DFT results

[harmonic transition-state theory on r2SCAN+rVV10//rev-vdW-DF2] reaction Ru(chd)(CO)3* → Ru(chd)(CO)2* + CO* on Al-terminated RuAl(100) precovered with 1.2 chd per nm², 1.61 nm² cell, chd: 1,3-cyclohexadiene (remark: the same calculation in rev-vdW-DF2 missed its lab check on clean surfaces' barriers; the saddle has no imaginary mode on a rigid slab; any barrier to entering the layer is left out; DFT didn't follow the whole path; may be too fast, as any rise to the separated fragments isn't counted): log₁₀ of the reaction probability per gas-surface collision at 300 °C, without blocking by the layer = -3.4
[harmonic transition-state theory on r2SCAN+rVV10//rev-vdW-DF2] bond-breaking step RhCl₃* → RhCl₂* + Cl* on boron-precovered rhodium (111), 23.8 B nm⁻², 1.01 nm² cell (remark: the same calculation in rev-vdW-DF2 missed its lab check on clean surfaces' barriers; the layer has a lower arrangement that the search missed; the saddle has no imaginary mode on a rigid slab; the surface itself rearranges; counts from the reactant's rearranged layer; the saddle is mainly another motion than the bond's breaking; the slab's lower magnetic state isn't used; may be too fast, as any rise to the separated fragments isn't counted): log₁₀ of the surface reaction probability per collision from the gas phase at 300 °C = 0.0
[harmonic transition-state theory on optB88-vdW//rev-vdW-DF2] reaction Mo(N(CH3)2)4* → Mo(CH3NCH2)(N(CH3)2)3* + H* on Si-terminated tetragonal MoSi2(112) precovered with 6.1 Cl per nm², lateral cell area: 1.65 nm² (remark: the same calculation in rev-vdW-DF2 missed its lab check on clean surfaces' barriers; the surface itself rearranges; the layer rearranges into a higher form than its reference, and a lower one may exist; the search may have missed a lower arrangement of the layer; may include a further rebuilding of the surface; any barrier to entering the layer is left out; may be too fast, as any rise to the separated fragments isn't counted): log₁₀ of the reaction probability per gas-surface collision at 300 °C, without blocking by the layer = -4.5
[harmonic transition-state theory on r2SCAN+rVV10//rev-vdW-DF2] reaction Al(CH3)2Cl* → Al(CH3)Cl* + CH3* on Al-terminated γ-TiAl(110) precovered with 8.8 Cl per nm², lateral cell area: 1.37 nm² (remark: the same calculation in rev-vdW-DF2 missed its lab check on clean surfaces' barriers; the layer has a lower arrangement that the search missed; the barrier may be far too high, as the path may not begin at the reactant's lowest pose; the saddle has no imaginary mode on a rigid slab; the surface itself rearranges; counts from the reactant's rearranged layer; the top may be too high, as its layer is in a higher form than the reactant's; the search may have missed a lower arrangement of the layer; may include a further rebuilding of the surface; the layer is metastable; the saddle is mainly another motion than the bond's breaking; the slab's lower magnetic state isn't used; may be too fast, as any rise to the separated fragments isn't counted): log₁₀ of the reaction probability per gas-surface collision at 300 °C, without blocking by the layer = -17.7
[harmonic transition-state theory on r2SCAN+rVV10//rev-vdW-DF2] the reaction Ir(EtCp)(chd)* → Ir(EtCp)* + chd* on Ir(111) precovered with 5.6 NH per nm², 1.61 nm² cell, chd: 1,3-cyclohexadiene (remark: the same calculation in rev-vdW-DF2 missed its lab check on clean surfaces' barriers; the surface itself rearranges; counts from the reactant's rearranged layer; the top may be too high, as its layer is in a higher form than the reactant's; the search may have missed a lower arrangement of the layer; DFT didn't follow the whole path; may be too fast, as any rise to the separated fragments isn't counted): log₁₀ of the reaction probability per gas-surface collision at 300 °C, without blocking by the layer = -16.4
[harmonic transition-state theory on r2SCAN+rVV10//rev-vdW-DF2] reaction CO* → C* + O* on Si-terminated TaSi2(10-12) precovered with 5.9 O per nm², lateral cell area: 1.53 nm² (remark: the same calculation in rev-vdW-DF2 missed its lab check on clean surfaces' barriers; the barrier may be too high, as the path starts above the reactants' lowest state; the surface itself rearranges; any barrier to entering the layer is left out): log₁₀ of the reaction probability per gas-surface collision at 300 °C, without blocking by the layer = -2.2
[harmonic transition-state theory on RPBE//rev-vdW-DF2] the reaction W(CH3)6* → W(CH2)(CH3)5* + H* on Si-terminated tetragonal WSi2(112) precovered with 4.8 CH3 per nm², 1.24 nm² cell (remark: a lower path, on which other bonds change too, may exist; may be too fast, as any rise to the separated fragments isn't counted): log₁₀ of the reaction probability per gas-surface collision at 300 °C, without blocking by the layer = -30.2
[harmonic transition-state theory on RPBE//rev-vdW-DF2] N₂H₄(ad) → NH₂NH(ad) + H(ad) on Mo(110) with toluene precoverage 1.1 nm⁻², lateral cell area: 1.75 nm² (remark: any barrier to entering the layer is left out): log₁₀ of the reaction probability per gas-surface collision at 300 °C, without blocking by the layer = -2.5
[harmonic transition-state theory on rev-vdW-DF2] the reaction Si2H6* → SiH3SiH2* + H* on Si-terminated NiSi2(111) precovered with 7.8 CO per nm², 1.15 nm² cell (remark: this method missed its lab check on clean surfaces' barriers; the layer has a lower arrangement that the search missed; the surface itself rearranges; counts from the reactant's rearranged layer; the top may be too high, as its layer is in a higher form than the reactant's; the layer is metastable; any barrier to entering the layer is left out; only an estimate, as no saddle converged): log₁₀ of the reaction probability per gas-surface collision at 300 °C, without blocking by the layer = -4.5
[harmonic transition-state theory on r2SCAN+rVV10//rev-vdW-DF2] the reaction SiH3N(CH3)2* → SiH2N(CH3)2* + H* on Ru/Si-terminated CsCl-type RuSi(110) precovered with 6.2 CO per nm², 0.97 nm² cell (remark: the same calculation in rev-vdW-DF2 missed its lab check on clean surfaces' barriers; the surface itself rearranges; may be too fast, as any rise to the separated fragments isn't counted): log₁₀ of the reaction probability per gas-surface collision at 300 °C, without blocking by the layer = 0.0
[harmonic transition-state theory on rev-vdW-DF2] SiH₃N(CH₃)₂* → N(CH₃)₂* + SiH₃* on Cl-precovered, Si-terminated NbSi₂(101̄2) (9.1 Cl/nm²), lateral cell area: 1.53 nm² (remark: this method missed its lab check on clean surfaces' barriers; the layer has a lower arrangement that the search missed; the surface itself rearranges; the layer rearranges into a higher form than its reference, and a lower one may exist; the search may have missed a lower arrangement of the layer; may include a further rebuilding of the surface; may be too fast, as any rise to the separated fragments isn't counted): log₁₀ of the reaction probability per gas-surface collision at 300 °C, without blocking by the layer = -12.6
[harmonic transition-state theory on RPBE//rev-vdW-DF2] the reaction BH2N(C(CH3)(NCH3))(CH3)* → Me-amd* + BH2* on Ru(0001), Me-amd: N,N'-dimethylacetamidinate: log₁₀ of the surface reaction probability per collision from the gas phase at 300 °C = -0.6
[harmonic transition-state theory on RPBE//rev-vdW-DF2] the reaction TiCpCl3* → TiCl3* + (Cp)* on Si-terminated C54-TiSi2(111) precovered with 8.8 Si per nm², 1.36 nm² cell (remark: may be too fast, as any rise to the separated fragments isn't counted): log₁₀ of the surface reaction probability per collision from the gas phase at 300 °C = -26.1
[harmonic transition-state theory on optB88-vdW//rev-vdW-DF2] reaction Ni(dmap)2* → Ni(dmap)* + dmap* on Al/Ni-terminated NiAl(110) precovered with 1.2 dmap per nm², 1.64 nm² cell, dmap: 1-dimethylamino-2-propoxide (remark: the same calculation in rev-vdW-DF2 missed its lab check on clean surfaces' barriers; the layer has a lower arrangement that the search missed; the search may have missed a lower arrangement of the layer; any barrier to entering the layer is left out; may be too fast, as any rise to the separated fragments isn't counted; DFT didn't follow the whole path): log₁₀ of the reaction probability per gas-surface collision at 300 °C, without blocking by the layer = 0.0
[harmonic transition-state theory on rev-vdW-DF2] the reaction TiF4* → TiF3* + F* on Al-terminated Al3Ti(110) precovered with 15.0 F per nm², 1.4 nm² cell (remark: this method missed its lab check on clean surfaces' barriers; the layer has a lower arrangement that the search missed; the surface itself rearranges; the layer rearranges into a higher form than its reference, and a lower one may exist; may include a further rebuilding of the surface; a lower path, on which other bonds change too, may exist; only an estimate, as no saddle converged; may be too fast, as any rise to the separated fragments isn't counted): log₁₀ of the reaction probability per gas-surface collision at 300 °C, without blocking by the layer = -23.6
[harmonic transition-state theory on RPBE//rev-vdW-DF2] the reaction H2O* → OH* + H* on Si-terminated PtSi(011) (axes b < a < c) precovered with 15.8 Si per nm², 1.58 nm² cell (remark: the surface itself rearranges; the search may have missed a lower arrangement of the layer): log₁₀ of the surface reaction probability per collision from the gas phase at 300 °C = -5.0